At the DFT-PBE level, GaAl3N4 (P-43m) shows a B_0 of 188 GPa.
At the r2SCAN+rVV10 level, cubic CsCdCl3 (Pm-3m) shows a B_0 of 39 GPa.
At the DFT-PBEsol level, LaMg₇ (P4/mmm, tetragonal) shows a B_0 of 37 GPa.
At the DFT (LDA) level, VZrF₆ (Fm3̄m, cubic) shows a B_0 of 108 GPa.
At the MACE-MPA-0 (machine-learned potential) level, AlInCu₂O₄ (P3̄m1, trigonal) shows a B_0 of 130 GPa.
According to PET-OMat-S (machine-learned potential), AlGaPSb (R3m, rhombohedral) has a B_0 of 58 GPa.
According to MACE-MPA-0 (machine-learned potential), NiCoFe₂ (I4/mmm, tetragonal) has a B_0 of 150 GPa.
At the PET-OMat-S (machine-learned potential) level, Mo₃ZrCr₄N₈ (Cm, monoclinic) shows a B_0 of 274 GPa.
At the PET-OMat-S (machine-learned potential) level, Ag2GaFeTe4 (I-4) shows a B_0 of 38 GPa.
According to PET-OMat-S (machine-learned potential), Mn₂BiScO₆ (R3, rhombohedral) has a B_0 of 126 GPa.
At the DFT (LDA) level, Cd2SSe (P4/mmm) shows a B_0 of 81 GPa.
At the SevenNet-l3i5 (machine-learned potential) level, ZnCuO₂ (P3m1, trigonal) shows a B_0 of 110 GPa.
At the DFT-PBE level, diamond cubic Si (Fd-3m) shows a B_0 of 89 GPa. In experiments on it, the bulk modulus is 98 GPa (diamond).
According to SevenNet-l3i5 (machine-learned potential), PbSi₂C₂Sn (P3m1, trigonal) has a B_0 of 87 GPa.
At the DFT-r2SCAN level, indium mononitride (F4̄3m, cubic) shows a B_0 of 139 GPa. When InN (wurtzite, P63mc) is measured, the bulk modulus is 140 GPa (300 K, adiabatic, derived from measured elastic constants).
At the PET-OMat-S (machine-learned potential) level, Sr2CuCrO4 (P4/mmm) (remark: not the ground state) shows a B_0 of 105 GPa.
At the rev-vdW-DF2 level, Zn₃H₄O₅ (P3̄m1, trigonal) shows a B_0 of 65 GPa.
According to DFT-r2SCAN, Ga₂PAs (Pmn2₁, orthorhombic) (cell parameters taken from In₂PAs) has a B_0 of 17 GPa.
According to DFT-PBE, Cd₂SeTe (P3m1, trigonal) has a B_0 of 39 GPa.
At the PET-MAD-S 1.6+D3(BJ) (machine-learned potential) level, Al₃PAsSb (Cm, monoclinic) shows a B_0 of 66 GPa.
At the DFT-r2SCAN level, Cu3Au-type PtNi₃ shows a B_0 of 227 GPa.
At the MACE-MPA-0 (machine-learned potential) level, ZrZnO₂Se (P4/mmm, tetragonal) shows a B_0 of 94 GPa.
At the DFT-PBE level, CuAu-ordered InGaSb2 (P-4m2) shows a B_0 of 40 GPa.
According to Stillinger-Weber (force field), Hg₄S₃Se (P3m1, trigonal) has a B_0 of 64 GPa.
At the PET-OMat-S (machine-learned potential) level, TiHfN₂ (P4/mmm, tetragonal) shows a B_0 of 261 GPa.
According to rev-vdW-DF2, SnZnS2 (R3m) has a B_0 of 27 GPa.
At the MACE-MPA-0 (machine-learned potential) level, HfCu (Pm-3m) shows a B_0 of 121 GPa.
According to PET-OMAD-S (machine-learned potential), In₂AlN₃ (P3̄m1, trigonal) has a B_0 of 189 GPa.
At the DFT-r2SCAN level, Y3InP4 (Pm-3m) shows a B_0 of 87 GPa.
According to PET-OMAD-S (machine-learned potential), InGa5P2As4 (Pm) has a B_0 of 66 GPa.
According to DFT-PBE, indium metal (Fm3̄m, cubic) has a B_0 of 37 GPa. Measurements on In (tetragonal, I4/mmm) find a bulk modulus of 41.1 GPa (298 K).
At the DFT-PBE level, rock-salt titanium(III) nitride (Fm3̄m, cubic) shows a B_0 of 278 GPa. As measured, TiN (Fm-3m) has a bulk modulus of 288 GPa (rock salt (B1)).